amorphous Hf₀.₆₇Ti₀.₂₅Ta₀.₀₈Ox was studied in r2SCAN+rVV10 (remark: a learned potential made the glass), where its harmonic c_V at 500 K equals 0.376 J/g·K and its harmonic c_V at 600 K equals 0.389 J/g·K.